| Compound | Case | Theory | Remark | Cartesian force constant between the bond's two atoms (along the bond) [eV/Å²] |
|---|---|---|---|---|
| AlN(0001) with OH and H2O coadsorbed in a 3:1 ratio and occupying all top-layer Al sites | band of the O-H stretch of hydrogen-bonded OH2 bonded to Al (the 3rd highest in wavenumber of 6 such; one mode per cell), 1.0 nm² supercell | r2SCAN+rVV10 | the slab has an unscreened polarization field; noisy force constants | 30.9 |